First-principles data

[rev-vdW-DF2//r²SCAN+rVV10] hydroxylated m-ZrO2(-111) slab carrying 4.5 bridging OH per nm², reaction SiMe3(NMe2) → SiMe3* + NMe2* (SiMe3(NMe2) = (dimethylamino)trimethylsilane), slab cell with a surface area of 1.33 nm² (remark: r2SCAN+rVV10 missed its lab check on barriers; the saddle may be that of another motion): transition-state energy (relative to the separated reactants) = 0.39 eV
[optB88-vdW//r²SCAN+rVV10] a-Al2O3 with an OH site density of 7.2 sites/nm², reaction [C6H4N3]* + MoO2Cl2 → Cl* + [C6H4N3]MoO2Cl at a full inhibitor layer of benzotriazole (bound by benzotriazole + OH* → C6H4N3* + H2O; 3.6 per nm²), less one molecule per cell,, slab cell with a surface area of 1.11 nm² (remark: not checked against measurements; from a constrained structure, not a true saddle; one patch of a glass that a learned potential made; the slab has a lower form): transition-state energy (relative to the separated reactants) = 0.40 eV, activation barrier (from the adsorbed state) = 1.77 eV
[optB88-vdW//r²SCAN+rVV10] amorphous WO3 with an OH density of 4.1 nm⁻², as a model of native W oxide, reaction Ru(tmm)(CO)3 → Ru(tmm)(CO)2* + CO (Ru(tmm)(CO)3 = tricarbonyl(trimethylenemethane)ruthenium) at a full inhibitor layer of (dimethylamino)trimethylsilane (bound by SiMe3(NMe2) + H* → SiC3H9* + C2H7N; 2.7 per nm²), less one molecule per cell,, slab cell with a surface area of 1.46 nm² (remark: not checked against measurements; an unconfirmed saddle; one patch of a glass that a learned potential made): transition-state energy (relative to the separated reactants) = 0.70 eV, activation barrier (from the adsorbed state) = 1.64 eV, shift of the transition-state energy by the inhibitor (inhibited less uninhibited surface, each at its best site) = -0.04 eV
[r²SCAN on r²SCAN+rVV10 geometries] OSG network (SiCOH) of composition Si30C10O55H30 with a third as many CH3 groups as silicon atoms, reaction Si-CH3 + NH3 → Si-NH2 + CH4 of one molecule with one Si-CH3 bond, a single typical 1.83 Å bond between the attacked Si (bound to 3 O, 1 C) and the leaving C (bound to 3 H, 1 Si, angles to the bond 109°, 111°, 112°) (remark: barely checked against measurements; the glass is a bond-switching model; probably about 0.2 eV too low, to judge by coupled cluster on molecules): transition-state energy (relative to the free gas and the empty glass) = 2.39 eV, activation barrier (from the molecule's lowest state beside the bond) = 2.62 eV
[optB88-vdW//r²SCAN+rVV10] bare (110) face of tungsten, reaction Ru(EtCp)2 → C14H17Ru* + H* (by C-H scission; Ru(EtCp)2 = bis(ethylcyclopentadienyl)ruthenium) at a full inhibitor layer of (dimethylamino)trimethylsilane (bound by SiMe3(NMe2) → SiC5H14N* + ½ H2; 2.0 per nm²), less one molecule per cell,, slab cell with a surface area of 1.48 nm² (remark: not checked against measurements; other bonds change too): transition-state energy (relative to the separated reactants) = -2.66 eV, shift of the transition-state energy by the inhibitor (inhibited less uninhibited surface, each at its best site) = 0.46 eV, reaction energy (from the separated reactants to the adsorbed products) = -3.64 eV
[ωB97M-V//r²SCAN+rVV10] amorphous Si2N2O with 1.7 NH2, 3.4 OH and 3.4 NH per nm², reaction O-H* + Ru(tmm)(CO)3 → O-Ru(CO)3(tmm·H)* (Ru(tmm)(CO)3 = tricarbonyl(trimethylenemethane)ruthenium) at a full inhibitor layer of (dimethylamino)trimethylsilane (bound by SiMe3(NMe2) + H* → SiC3H9* + C2H7N; 2.5 per nm²), 1.18 nm² cell (remark: not checked against measurements; from a constrained structure, not a true saddle; its edge-sharing tetrahedra may be unusually reactive; one patch of a glass that a learned potential made; the slab has a lower form): transition-state energy (relative to the separated reactants) = 3.26 eV, activation barrier (from the adsorbed state) = 3.82 eV, shift of the transition-state energy by the inhibitor (inhibited less uninhibited surface, each at its best site) = 2.78 eV
[r²SCAN+rVV10] TiN(100) (clean surface), reaction Mo(cht)(CO)3 → Mo(cht)(CO)2* + CO* (Mo(cht)(CO)3 = tricarbonyl(cycloheptatriene)molybdenum) at a full inhibitor layer of butylphosphonic acid (bound by BuPO3H2 → PC4H10O3* + ½ H2; 5.6 per nm²), slab cell with a surface area of 1.78 nm² (remark: not checked against measurements; a surface atom is drawn up, over an unknown barrier; from a constrained structure, not a true saddle; its electronic state is in doubt): transition-state energy (relative to the separated reactants) = 8.44 eV, activation barrier (from the adsorbed state) = 8.87 eV, shift of the transition-state energy by the inhibitor (inhibited less uninhibited surface, each at its best site) = 9.50 eV
[rev-vdW-DF2//r²SCAN+rVV10] a-HfO2 with an OH site density of 6.7 sites/nm², reaction [C2H3O2]* + Ru(tmm)(CO)3 → [C2H3O2]Ru(tmm)(CO)2* + CO (Ru(tmm)(CO)3 = tricarbonyl(trimethylenemethane)ruthenium) at a full inhibitor layer of acetic acid (bound by AcOH + OH* → C2H3O2* + H2O; 6.7 per nm²), less one molecule per cell,, slab cell with a surface area of 1.19 nm² (remark: not checked against measurements; an unconfirmed saddle; one patch of a glass that a learned potential made): transition-state energy (relative to the separated reactants) = 1.32 eV, activation barrier (from the adsorbed state) = 1.79 eV
[HSE06-D3(BJ)//r²SCAN+rVV10] SiOCH, modeled as methylated amorphous SiO2 with 2.8 Si-CH3 and 1.4 OH per nm², reaction RuCpEt(CO)2 → Ru(C5H5)Et(CO)* + CO (RuCpEt(CO)2 = dicarbonyl(cyclopentadienyl)(ethyl)ruthenium) at a full inhibitor layer of bis(dimethylamino)dimethylsilane (bound by SiMe2(NMe2)2 + H* → SiC4H12N* + C2H7N; 0.7 per nm²), slab cell with a surface area of 1.45 nm² (remark: not checked against measurements; from a constrained structure, not a true saddle; one patch of a glass that a learned potential made; the slab may have a lower form): transition-state energy (relative to the separated reactants) = 2.25 eV, activation barrier (from the adsorbed state) = 2.98 eV, shift of the transition-state energy by the inhibitor (inhibited less uninhibited surface, each at its best site) = 0.85 eV
[r²SCAN on r²SCAN+rVV10 geometries] a-Si3N4, reaction Si-N + NH3 → Si-NH2 + H-N of one molecule with one Si-N bond, local geometry of one site picked for low-energy transition and final states: 1.65 Å bond from the attacked Si (4 N ligands) to the leaving N (bound to 3 Si, angles to the bond 118° and 132°) (remark: barely checked against measurements; a learned potential made the glass; probably about 0.2 eV too low, to judge by coupled cluster on molecules; the attacked bond doesn't fully break): transition-state energy (relative to the free gas and the empty glass) = 0.93 eV, activation barrier (from the molecule's lowest state beside the bond) = 1.32 eV
[r²SCAN+rVV10] F-doped silicon oxide (SiOF) with 7 at.% F (amorphous Si36F8O68 model), reaction Si-O + H2 → Si-H + H-O of one molecule with one Si-O bond, one representative site, d(Si–O) = 1.62 Å, ∠Si–O–Si = 150°, attacked Si bound to 4 O, leaving O to 2 Si (remark: barely checked against measurements; the glass is a bond-switching model; probably about 0.2 eV too low, to judge by coupled cluster on molecules): transition-state energy (relative to the free gas and the empty glass) = 2.64 eV, activation barrier (from the molecule's lowest state beside the bond) = 2.77 eV
[rev-vdW-DF2//r²SCAN+rVV10] bare Ru(0001), reaction Hf(NEtMe)4 → Hf(NEtMe)3* + NEtMe* (Hf(NEtMe)4 = tetrakis(ethylmethylamido)hafnium) at a full inhibitor layer of butanal (bound by butanal → C4H7O* + ½ H2; 3.8 per nm²), less one molecule per cell,, 1.57 nm² cell (remark: not checked against measurements): transition-state energy (relative to the separated reactants) = 0.68 eV, activation barrier (from the adsorbed state) = 1.65 eV, shift of the transition-state energy by the inhibitor (inhibited less uninhibited surface, each at its best site) = 3.00 eV, reaction energy (from the separated reactants to the adsorbed products) = -0.93 eV